Calculated properties

## Cs2SnCl6 (Fm-3m), (111) surface, 17.3 Å film
rSCAN results
remark: doubtful: it includes the strain energy of another functional's geometry
surface energy: 0.05 J/m2

## AgAsO2 (C2), (001) face, 18.9 Å film
DFT (r2SCAN) results
remark: doubtful: it includes the strain energy of another functional's geometry
surface energy: 0.36 J/m2

## ordered Sc0.5Al0.5N (P3m1), (11-20) face, 10.0 Å film
PET-OMAD-S (machine-learned potential) results
surface energy: 1.48 J/m2

## ordered Mg0.75Zn0.25O (I4/mmm), (100) face, 8.5 Å film
rigid-ion Morse (force field) results
surface energy: 1.08 J/m2